[HSE06 on r2SCAN geometries] F-doped anatase TiO2 (I41/amd) with 3.12% of the O sites substituted (1.8×10²¹ cm⁻³), without spin-orbit coupling, periodic arrangement of neutral dopant atoms, undoped bulk r2SCAN cell dimensions (remark: not checked against measurements): electron–dopant scattering potential (rms matrix element × cell volume) for states 0.66 Å⁻¹ apart and 0.12 eV from the band edge = 3 eV Å³
[DFT (r2SCAN)] InP (F-43m) with Al on 1.56% of the In sites (3.1×10²⁰ cm⁻³), periodic array of neutral dopants, at the undoped r2SCAN+rVV10 lattice, no spin-orbit coupling (remark: not checked against measurements): electron–dopant scattering potential (rms matrix element × cell volume) for states 0.93 Å⁻¹ apart and 0.88 eV from the band edge = 24 eV Å³
[DFT (r2SCAN)] P6_3mc ZnO with a substitutional Bi_Zn concentration of 5.9×10²⁰ cm⁻³ (1.39% of Zn sites), without spin-orbit coupling, periodic arrangement of neutral dopant atoms, undoped bulk r2SCAN cell dimensions (remark: not checked against measurements): electron–dopant scattering potential (rms matrix element × cell volume) for states 0.40 Å⁻¹ apart and 0.54 eV from the band edge = 160 eV Å³
[TASK on r2SCAN+rVV10 geometries] 2H-MoSe2 (P63/mmc) with Te on 1% of the Se sites (3.2×10²⁰ cm⁻³), bulk layered crystal, periodic array of neutral dopants, at the undoped r2SCAN+rVV10 lattice, no spin-orbit coupling (remark: not checked against measurements): electron–dopant scattering potential (rms matrix element × cell volume) for states 0.76 Å⁻¹ apart and 0.00 eV from the band edge = 6 eV Å³
[DFT (r2SCAN)] P6_3mc GaN with a substitutional Y_Ga concentration of 6.1×10²⁰ cm⁻³ (1.39% of Ga sites), without spin-orbit coupling, periodic arrangement of neutral dopant atoms, undoped bulk r2SCAN cell dimensions (remark: not checked against measurements): electron–dopant scattering potential (rms matrix element × cell volume) for states 0.40 Å⁻¹ apart and 0.65 eV from the band edge = 25 eV Å³
[TASK on r2SCAN geometries] Si3Ge (P-4m2) doped with antimony to 3.8×10²⁰ cm⁻³ (1.04% of the silicon sites), long-range-ordered alloy, q = 0 dopant with periodic images, nearest neighbors 2 Si and 2 Ge, r2SCAN lattice of the undoped host, site point group mm2, no SOC (remark: not checked against measurements; another form is close in energy, and other methods may prefer it): electron–dopant scattering potential (rms matrix element × cell volume) for states 0.57 Å⁻¹ apart and 0.21 eV from the band edge = 11 eV Å³
[TASK on r2SCAN geometries] 4H-SiC (P63mc) with O on 2.78% of the Si sites (1.3×10²¹ cm⁻³), periodic array of neutral dopants, site beside 4 C (hexagonal), at the undoped r2SCAN lattice, site symmetry m, no spin-orbit coupling (remark: not checked against measurements; another form is close in energy, and other methods may prefer it): electron–dopant scattering potential (rms matrix element × cell volume) for states 0.79 Å⁻¹ apart and 0.40 eV from the band edge = 59 eV Å³
[TASK on r2SCAN geometries] Hf-doped α-Ga2O3 (R-3c) with 3.12% of the Ga sites substituted (1.3×10²¹ cm⁻³), without spin-orbit coupling, periodic arrangement of neutral dopant atoms, undoped bulk r2SCAN cell dimensions (remark: not checked against measurements): electron–dopant scattering potential (rms matrix element × cell volume) for states 0.70 Å⁻¹ apart and 1.31 eV from the band edge = 38 eV Å³
[LAK on r2SCAN geometries] MgZnO2 (Pmc21) with 6.25% of the Zn sites occupied by In (1.3×10²¹ cm⁻³), ordered alloy phase, periodic dopants in the neutral charge state, undoped r2SCAN lattice vectors, spin-orbit effects omitted (remark: not checked against measurements): electron–dopant scattering potential (rms matrix element × cell volume) for states 0.74 Å⁻¹ apart and 1.26 eV from the band edge = 170 eV Å³
[TASK on r2SCAN geometries] wurtzite-phase CdS (P6_3mc) with an Br concentration of 2.8×10²⁰ cm⁻³ (1.39% of the S sites), periodic dopant array, charge state q = 0, cell fixed to the undoped r2SCAN+rVV10 lattice, no SOC (remark: not checked against measurements): electron–dopant scattering potential (rms matrix element × cell volume) for states 0.31 Å⁻¹ apart and 0.46 eV from the band edge = 180 eV Å³
[LAK on r2SCAN geometries] P6_3mc GaN with a substitutional Sb_N concentration of 6.1×10²⁰ cm⁻³ (1.39% of N sites), without spin-orbit coupling, periodic arrangement of neutral dopant atoms, undoped bulk r2SCAN cell dimensions (remark: not checked against measurements): electron–dopant scattering potential (rms matrix element × cell volume) for states 0.40 Å⁻¹ apart and 0.65 eV from the band edge = 51 eV Å³
[HSE06 on r2SCAN geometries] ZnO (P63mc) with V on 2.78% of the Zn sites (1.2×10²¹ cm⁻³), periodic array of neutral dopants, at the undoped r2SCAN lattice, no spin-orbit coupling (remark: not checked against measurements): electron–dopant scattering potential (rms matrix element × cell volume) for states 0.60 Å⁻¹ apart and 1.05 eV from the band edge = 15 eV Å³
[LAK on r2SCAN geometries] β-Ga2O3 (C2/m) with V on 4.17% of the Ga sites (1.6×10²¹ cm⁻³), periodic array of neutral dopants, site beside 6 O, at the undoped r2SCAN lattice, site symmetry m, no spin-orbit coupling (remark: not checked against measurements): electron–dopant scattering potential (rms matrix element × cell volume) for states 0.67 Å⁻¹ apart and 1.21 eV from the band edge = 44 eV Å³
[LAK on r2SCAN geometries] Se-doped β-Ga2O3 (C2/m, 4.17% of Ga sites substituted, 1.6×10²¹ cm⁻³), periodic supercell, dopant charge state q = 0, site next to 4 O, undoped r2SCAN cell parameters, site point group m, SOC not included (remark: not checked against measurements; another form is close in energy, and other methods may prefer it): electron–dopant scattering potential (rms matrix element × cell volume) for states 0.67 Å⁻¹ apart and 1.21 eV from the band edge = 64 eV Å³